hafnium disilicide (Cmcm), C49 phase (c < a < b setting), uniaxial tension along [010], lateral stresses relaxed; RPBE; tensile Cauchy stress σ at a strain of 1%: 1.41 GPa; tensile Cauchy stress σ at a strain of 2.5%: 3.40 GPa; tensile Cauchy stress σ at a strain of 5%: 6.44 GPa; tensile Cauchy stress σ at a strain of 7.5%: 9.10 GPa; tensile Cauchy stress σ at a strain of 10%: 11.4 GPa; tensile Cauchy stress σ at a strain of 12.5%: 13.6 GPa
Sn-substituted BAs (F-43m, 1.56% Sn occupancy on the B site, 5.7×10²⁰ cm⁻³), periodic neutral impurities, r2SCAN lattice of the undoped host, spin-orbit coupling neglected; LAK on r2SCAN geometries (remark: not checked against measurements); Fermi-surface band velocity as a fraction of the undoped band's, corrected for folding by the dopant superlattice: 0.99; Bloch character of the unfolded band at the Fermi energy: 76 %; relative Sn weight in the band's Fermi-surface states: 5.6 %; host band weight on the substitution site before doping (at the Fermi surface): 0.7 %
gas-phase ion-pair formation e⁻ + MgCpPh → MgPh⁺ + Cp⁻ + e⁻; B2GP-PLYP-D3(BJ)//ωB97X-D3(BJ) (remark: not checked against measurements); thermochemical threshold at 0 K: 8.34 eV
amorphous Ga-Zn oxide (Ga:Zn = 1:2), O atom (bonded to 2 Ga and 1 Zn; 2.74 Å from the defect) at an O vacancy (charge 0; the missing O was bonded to 3 Ga and 1 Zn; nearest metals Ga at 1.6 Å, Ga at 1.7 Å, Ga at 2.1 Å, Zn at 2.4 Å and Ga at 3.1 Å); r²SCAN (remark: not checked against measurements; a learned potential made the glass; with the core hole its sign may differ); O 1s binding energy shift in the initial-state approximation, relative to the O mean in the pristine film: 0.32 eV; defect-induced initial-state shift in the O 1s binding energy of the same atom: 0.02 eV
In-Ga-Zn oxide (amorphous, 1:1:2 metal atomic ratio), In atom (with a share of the trapped electrons; neighbours O at 2.15, 2.24, 2.32 and 2.33 Å; nearest metal Zn at 2.67 Å; 1.89 Å from the defect) at an O vacancy with one H 3.7 Å away (charge -1; as H on metal; the missing O was bonded to 2 Ga and 1 Zn; the metals nearest to the vacant site are Zn at 1.4 Å, In at 1.9 Å, Zn at 2.3 Å, Ga at 3.0 Å and Zn at 3.3 Å); r²SCAN (remark: such values missed their lab check, which had only other elements; a learned potential made the glass; metals trap two of the electrons, and in HSE06 such forms are almost never as stable as charge +1); QCC C_Q for In-115: -419 MHz; asymmetry parameter η of the electric field gradient tensor: 0.40
OH-terminated β-Ga2O3(010) with 5.8 terminal and 5.8 bridging hydroxyls per nm², surface O atom (bonded to H and Ga, and to Zn of the adsorbate; level with the adsorbate-free surface's top heavy atom; one of 2 alike) beside the adsorbed product of the step O-ZnEt* + H2O → O-Zn(OH)* + C2H6 (earlier: ZnEt2 binds at O-H and loses Et as C2H6), adsorbed at an areal density of 0.73/nm²; HSE06 ΔSCF on r2SCAN+rVV10 geometries (remark: its lab check passed, but had no case like this; the product may have lower forms); O 1s binding energy (referenced to the vacuum level of the adsorbate-free surface, calibrated to one measured line): 537.28 eV; binding energy offset of the oxygen 1s photoemission peak from the substrate's own peak: 1.53 eV
aqueous cleavage of the Si-C bond of SiF3-CH=CH2 (a cluster model of a low-k film, as made or after a plasma) by HF, extra explicit waters: 3, etchant: 1 M, mechanism: associative; LC-ωPBE-D3(BJ)/SMD//B3LYP-D4 (remark: this method missed its lab check; the change with temperature is unreliable); log10 k (Eyring, per bond, k in s⁻¹, 80 °C, 1 M etchant): -4.6
180° domain wall on (010) in polar orthorhombic (Pca21) Hf0.500Zr0.500O2, inverted tetragonal order, polar layers lined up across the wall, wall region of Pbca type, single disorder realization, 168 sites; PBEsol on r2SCAN+rVV10 geometries (remark: not checked against measurements); DW energy: -24 mJ/m²
bixbyite indium oxide, indium-site beryllium (BeIn), charge 0, spin 1/2, on the In site with 6 O at a mean 2.19 Å, about C1 symmetry, nucleus: O with 3 In at 2.18 to 2.25 Å, with the most spin; HSE (remark: a lower, rearranged state exists); ¹⁷O principal hyperfine coupling constant (smallest in magnitude): 76.7 MHz; principal component of A(¹⁷O) with the second-largest magnitude: 77.4 MHz; ¹⁷O principal hyperfine coupling constant (largest in magnitude): -305 MHz; core spin-polarisation contribution to A_iso(¹⁷O): 110 MHz
W(CH3)6* → W(CH3)5* + CH3* on tetragonal WSi2(112) (Si-terminated) with 14.5 Si/nm² preadsorbed, in-plane cell area 1.24 nm²; harmonic transition-state theory on optB88-vdW//rev-vdW-DF2 (remark: the same calculation in rev-vdW-DF2 missed its lab check on clean surfaces' barriers; the search may have missed a lower arrangement of the layer; may be too fast, as any rise to the separated fragments isn't counted); log10 γ at 300 °C, γ = reaction probability per gas-surface collision: -3.6
α-Ga2O3 (R-3c) with Hf at 3.12% of the Ga positions and a dopant density of 1.3 × 10²¹ /cm³, periodic neutral impurities, r2SCAN lattice of the undoped host, spin-orbit coupling neglected; r²SCAN (remark: not checked against measurements); change in VBM energy due to doping, with the host atom cores as reference: -0.062 eV; remaining spectral weight at the top of the valence band: 96 %; percentage contribution of hafnium to the valence band maximum (VBM): 0.1 %; shift of the conduction band minimum on doping, referenced to the host atomic cores: 0.047 eV; Bloch spectral weight of the CB edge: 98 %; hafnium character of the conduction band edge: 0.6 %
hydroxylated α-Al2O3(0001) slab bearing 15.3 bridging OH per square nanometer of surface, band of the O-H stretch of hydrogen-bonded OH bonded to two Al (the lower in wavenumber of 2 such; 2 modes per cell) at the reacting site before the step O-SiMe3* + TiCl4 → O-TiCl3* + SiMe3Cl (earlier: SiMe3(NMe2) binds at O-H and loses NMe2 as HNMe2), in-plane cell area of 1.4 nm²; r2SCAN+rVV10 (remark: such values missed their lab check in r2SCAN+rVV10); harmonic vibrational frequency (intensity-weighted average): 3589 1/cm; harmonic frequency with H replaced by D: 2612 1/cm
GaN with dual cation substitution by Mg (16.7%) and Zr (16.7%) in the layered-hexagonal (h-BN-type) phase, layers held planar, epitaxial constraint: wurtzite-phase (0001), biaxial strain -2%, single quasirandom configuration, Ga32Mg8Zr8N48; HSE06 on r2SCAN+rVV10 geometries (remark: not checked against measurements); valence band maximum relative to that of the wurtzite film, aligned at the anions: 0.35 eV; conduction-band edge referenced to that of the wurtzite film, with anion-site alignment: 0.14 eV
diamond (carbon), tin–boron complex (SnC–BC), charge 0, spin 1/2, about C3v symmetry, nucleus: B with 3 C at 1.54 Å and 1 Sn at 1.94 Å, part of the defect and with the most spin; r2SCAN on HSE06 geometries; CQ(¹¹B): 1.90 MHz; ∫(ρ↑ − ρ↓) dV over the atom's Voronoi cell: 0.362 electrons
H-covered 4H-SiC(11-20), neutral Ga atom on Si's site, 1.07 nm² cell; r2SCAN+rVV10 (remark: its k-points omit Γ, so the gap may be too wide); highest occupied level of the slab (with Ga in the third atomic layer, relative to vacuum): -5.46 eV; lowest unoccupied level of the slab (with Ga in the third atomic layer, relative to vacuum): -5.31 eV; highest occupied level of the slab (with Ga in the fourth atomic layer, relative to vacuum): -5.38 eV; lowest unoccupied level of the slab (with Ga in the fourth atomic layer, relative to vacuum): -5.24 eV
amorphous SiO2 surface bearing 4.1 OH groups per nm², reaction O-H* + SiH(NMe2)3 → O-SiH(NMe2)2* + HNMe2 (first ligand exchange), A = 1.45 nm² per surface cell; r2SCAN+rVV10 (remark: this method missed its lab check on barriers; a higher saddle may lie on the way; a lower path may exist; one patch of a glass that a learned potential made; the saddle covers only a later part of the step; the saddle covers only part of the step); reverse barrier from the adsorbed products: 0.58 eV
InGaZnO4 quenched into the amorphous state at 3 K ps⁻¹, Zn atom (bonded to 4 O; 2.37 Å from the defect) at interstitial H (charge -1; as a hydroxyl; nearest metals Ga at 2.3 Å, Zn at 2.4 Å, Zn at 2.5 Å, Zn at 2.6 Å and In at 2.6 Å); LAK on r2SCAN geometries (remark: such values missed their lab check; a learned potential made the glass; it may ionize in a larger cell; metals trap two of the electrons, and in HSE06 such forms are almost never as stable as charge +1); QCC C_Q for Zn-67: -11.5 MHz
titanium nitride (Fm-3m), titanium-site calcium (CaTi); r²SCAN (remark: not checked against measurements); heat of solution of calcium (references: bulk Ca and bulk Ti): 2.22 eV
OSG (SiCOH) with one methyl group per three Si atoms (modeled as Si30C10O55H30), reaction Si-O + HBr → Si-Br + H-O of one molecule with one Si-O bond, avg. over 3 typical bond sites; r2SCAN+rVV10 (remark: this method missed its lab check on reaction energies; the glass is a bond-switching model; at some sites the attacked bond doesn't fully break); product-state energy with the free molecule plus empty glass as the zero of energy (negative = more stable): 1.20 eV
amorphous In-Ga oxide (In:Ga = 1:1), O vacancy with one H 3.4 Å away (charge 0; as H on metal; the missing O was bonded to 3 In and 1 Ga; the metals nearest to the vacant site are In at 1.6 Å, Ga at 2.2 Å, In at 2.3 Å, In at 3.3 Å and Ga at 3.6 Å); HSE (remark: not checked against measurements; a learned potential made the glass); energy measured from the midpoint of the two neighbouring charge states' energies (never thermodynamically stable if positive): 0.79 eV
[SbF4(OH)]2- in aqueous media, spin singlet, distorted square-pyramidal coordination; ωB97M-V/SMD//B3LYP-D4 with no outer waters; HOMO energy: -8.719 eV; LUMO eigenvalue (state may have diffuse character): 1.223 eV; Gibbs energy of solvation in a continuum solvent: -862.3 kJ/mol; total dipole moment (COM origin): 3.94 D
aqueous Ga-Sb scission with HF as the etching species (Ga(OH)2(H2O)-SbH2 cluster for GaSb), 3 additional explicit water molecules, 1 M etchant, pathway in which the metal first binds the incoming group; ωB97M-V/SMD//B3LYP-D4 (remark: this method missed its lab check; includes the metal's uptake of water; the metal may hold too few waters); electronic energy of the second intermediate relative to the separated reactants (with the bond broken and a new group other than water on the metal): -15.0 kJ/mol; third-step (H transfer) transition-state electronic energy relative to the reactants at infinite separation: 14.3 kJ/mol
platinum (Fm-3m), Ga solute substituting for Pt at the 60° dislocation with Burgers vector 1/2⟨110⟩, slip vector 1/2⟨110⟩ on (111), line sense along ⟨110⟩, one defect per 8.3 Å of dislocation length; GGA-PBEsol (remark: the same calculation in r2SCAN missed its lab check in other metals); defect–dislocation binding energy, positive for attraction: 0.17 eV
the reaction Rh(acac)(CO)2* + O* → Rh(acac)(CO)* + CO2* on Rh(211) precovered with 7.9 O per nm², 1.78 nm² cell, acac: acetylacetonate; harmonic transition-state theory on r2SCAN+rVV10//rev-vdW-DF2 (remark: the same calculation in rev-vdW-DF2 missed its lab check on clean surfaces' barriers; the surface itself rearranges; the layer rearranges into a higher form than its reference, and a lower one may exist; the barrier may be too high, as the path starts above the reactants' lowest state; the barrier may be too low, as DFT didn't follow the whole path; DFT didn't follow the whole path; the slab's lower magnetic state isn't used; may be too fast, as any rise to the separated fragments isn't counted); log10 of the forward rate constant in site⁻¹ s⁻¹ at 200 °C and unit coverages: -9.9; log10 of the forward rate constant in site⁻¹ s⁻¹ at 300 °C and unit coverages: -6.0; log10 of the forward rate constant in site⁻¹ s⁻¹ at 400 °C and unit coverages: -3.2